DFT results

oxygen interstitial close to the amorphous ZrO₂/amorphous Al₂O₃ interface, 4.3 Å into amorphous ZrO₂ from interface 1, bonded to 1 O + 2 Zr at charge +2 and to 3 Zr at charge -2 | TASK (remark: one site in one model; the glass itself may hold the carrier; its depth differs with its charge; the same calculation in HSE06 missed its lab check) | Et − Ev (0/-2), a-ZrO₂ 0.99 eV